Computed values

When HgZn3S2Se2 (Pm) is calculated with MACE-MPA-0 (machine-learned potential), the shear modulus (VRH average) is 23.18 GPa, the VRH-averaged elastic modulus E is 61.36 GPa, the Poisson's ratio νH in the Hill approximation is 0.324, the speed of sound (longitudinal, polycrystalline) is 4.041 km/s, the aggregate shear-wave velocity VS is 2.064 km/s and the Debye temperature from elastic constants is 240.0 K. When LaIrRh (Imma) is calculated with MACE-MPA-0 (machine-learned potential), the shear modulus (VRH average) is 42.01 GPa, the VRH-averaged elastic modulus E is 115.5 GPa, the Poisson's ratio νH in the Hill approximation is 0.375, the speed of sound (longitudinal, polycrystalline) is 4.107 km/s, the aggregate shear-wave velocity VS is 1.837 km/s and the Debye temperature from elastic constants is 230.0 K.